DFT results

Q: What does HSE06-D3(BJ)//r2SCAN+rVV10 with a ωB97M-V cluster correction give for the etch step (*O)3SiBr + H2O(g) → (*O)3Si(OH) + HBr(g) (H2O replacing Br) on α-cristobalite SiO₂ cut along the (101) plane and hydroxylated to 4.9 Q³ Si–OH groups per nm² (1.63 nm² cell) (remark: r2SCAN+rVV10 missed its lab check on barriers; a higher saddle may lie on the way)?
A: The reaction barrier measured from the adsorbed initial state is 1.00 eV, the transition-state energy relative to the separated reactants is 0.40 eV and the backward activation energy E_a,b (adsorbed products as reference) is 0.94 eV.

Q: What does ωB97M(2)//PBE0-D3(BJ) give for the gas-phase reaction Al(CH3O)I2 → AlI2 + CH3O (remark: not checked against measurements)?
A: The enthalpy change for the reaction at 298 K is 457.6 kJ mol⁻¹.

Q: What does LDA give for cobalt at a Σ5 (001) twist grain boundary in face-centered cubic rhodium (substituting for Rh, 2.77 solute atoms per nm²)?
A: The m_Co, magnetic moment of the Co solute is 1.44 μ_B.

Task: estimate the LAK on r2SCAN geometries result for an O atom (bonded to 1 In and 2 Ga at 1.81 to 2.18 Å) in low-density amorphous InGaZnO₄ (4.75 g/cm³) (defect-free, quenched sample 8) (remark: such values missed their lab check; a learned potential made the glass).
Answer: oxygen-17 quadrupolar coupling C_Q 5.38 MHz

Q: What does r²SCAN give for an In atom (bonded to 5 O; 2.63 Å from the defect) at interstitial H (charge -1; as a hydroxyl; nearest metals Zn at 2.6 Å, In at 2.6 Å, In at 2.7 Å, Ga at 3.0 Å and Ga at 3.1 Å) in amorphous oxide with a metal composition of In:Ga:Zn = 1:3:2 (remark: not checked against measurements; a learned potential made the glass; metals trap two of the electrons, and in HSE06 such forms are almost never as stable as charge +1; without the cell's charged background, about 0.2 eV higher per unit of positive charge; with the core hole its sign may differ)?
A: The initial-state In 1s core-level binding energy shift relative to the In average in the defect-free film is 0.09 eV and the ΔE_B(In 1s, initial state) with respect to the same site in the defect-free cell is -0.09 eV.

Q: What does LDA give for wurtzite GaN alloyed with Mg and Si at 25% and 25% of the cation sites, respectively (stress-free, one quasi-random Ga24Mg12Si12N48 cell, single domain) (remark: the same calculation in r2SCAN+rVV10 missed its lab check)?
A: The piezoelectric strain coefficient d33 is 4.6 pm/V, the piezoelectric strain coefficient d31 is -2.1 pm/V, the piezoelectric strain coefficient d15 is -3.4 pm/V and the effective thin-film piezoelectric constant d33,f, clamped in plane, along c is 3.32 pm/V.

Q: What does harmonic transition-state theory on r2SCAN+rVV10//rev-vdW-DF2 give for the reaction between adsorbed Al(CH₃CH(CH₂)CH₃)2 and adsorbed TaBr₅ yielding Al(CH₃CH(CH₂)CH₃)2Br and TaBr₄ adsorbates on aluminum-terminated Al₃Ta(110) (remark: the same calculation in rev-vdW-DF2 missed its lab check on barriers; a lower minimum lies just before the saddle)?
A: The log₁₀(k_1/s⁻¹), forward step, per site with θ = 1 for each adsorbed reactant, T = 200 °C is 11.2, the log₁₀(k_1/s⁻¹), forward step, per site with θ = 1 for each adsorbed reactant, T = 300 °C is 11.3 and the log₁₀(k_1/s⁻¹), forward step, per site with θ = 1 for each adsorbed reactant, T = 400 °C is 11.4.

Task: estimate the r2SCAN+rVV10//rev-vdW-DF2 result for N₂O(ads) → N₂(ads) + O(ads) on the Ru(0001) surface (remark: the same calculation in rev-vdW-DF2 missed its lab check).
Answer: E_TS − E_IS, with the adsorbed reactant as initial state 0.02 eV and E_TS relative to the gas-phase reactant -1.44 eV

Q: What does B3LYP-D4/C-PCM give for the second transition state in the aqueous oxidation of the Si-H bond of Si(OH)2F-H by peracetic acid (3 further explicit waters, etchant at 1 mol/L, multistep oxidation; at this point: H-O forms, Si-H breaks and O-O breaks)?
A: The Si–H(leaving group) distance is 1.561 Å and the modulus of the imaginary frequency ω_i is 627 cm^-1.

Task: estimate the transition-state theory on rev-vdW-DF2//r2SCAN+rVV10 result for the reaction [C4H9S]* + MoCl5 → Cl* + [C4H9S]MoCl4 at a full inhibitor layer of butanethiol (bound by BuSH → C4H9S* + H*; 5.1 per nm²) on clean (001) surface of C54-TiSi₂ (1.57 nm² cell, gas at 10 Pa) (remark: not checked against measurements; each molecule is taken to wait as the bound ion; from a constrained structure, not a true saddle; other bonds change too; the slab has a lower form; with estimated vibrations).
Answer: log10(k_−1/s⁻¹) for the reverse step at 400 °C 0.0 and log10 γ (γ = reaction probability per collision) at 400 °C -9.7

Q: What does optB88-vdW//rev-vdW-DF2 give for SiI₂ on the Si-terminated (111) surface of CoSi₂ (remark: the same calculation in rev-vdW-DF2 missed its lab check)?
A: The adsorbate binding energy (negative = attractive) is -2.39 eV and the E_form (ref. HI(g), SiH₄(g), H₂(g)) is -2.52 eV.

Task: estimate the rev-vdW-DF2 on r2SCAN+rVV10 geometries result for one Sn atom on free-standing pristine monolayer 1H-MoS2 (remark: the same calculation in r2SCAN+rVV10 missed its lab check).
Answer: binding strength at the deepest site, measured from the isolated atom (positive if bound) 1.21 eV and relative energy of the permeation transition state (reference: isolated atom) 4.99 eV

Q: What does ωB97M-V//PBE0-D3(BJ) give for the gas-phase reaction Rh(Me-amd)3 → Rh(Me-amd)2 + Me-amd (Me-amd: N,N'-dimethylacetamidinato) (remark: not checked against measurements)?
A: The bond dissociation enthalpy, ΔH_298 is 235.6 kJ mol⁻¹, the Gibbs free energy of reaction at 298 K and 1 bar is 173 kJ mol⁻¹, the Gibbs free energy of reaction at 500 K and 1 bar is 128 kJ mol⁻¹ and the Gibbs free energy of reaction at 700 K and 1 bar is 83 kJ mol⁻¹.

Task: estimate the LAK result for BaMg₂Sn₂ in P4/nmm (r2SCAN structure).
Answer: ballistic conductance per unit area across the (001) plane 0.0355 ×10¹⁵ S/m², ballistic conductance per unit area across the (100) plane 0.196 ×10¹⁵ S/m², ballistic conductance per unit area across the (110) plane 0.184 ×10¹⁵ S/m², ballistic conductance per unit area across the (101) plane 0.193 ×10¹⁵ S/m² and ballistic conductance per unit area across the (111) plane 0.183 ×10¹⁵ S/m²

Task: estimate the PBE0-D3(BJ)//ωB97X-D3(BJ) result for gaseous Sb(NH2) (name: amidoantimony) (remark: not checked against measurements).
Answer: vertical detachment energy (VDE) of the anion 0.95 eV

Q: What does ωB97M(2) with measured sublimation enthalpies and rev-vdW-DF2's formation energy of the solid give for the reaction Ni(PF3)4(g) + SiHCl3(g) + H2(g) → NiSi(s) + 4 PF3(g) + 3 HCl(g) (remark: the same calculation in ωB97M-V missed its lab check)?
A: The enthalpy of reaction at 298 K is 4.92 eV.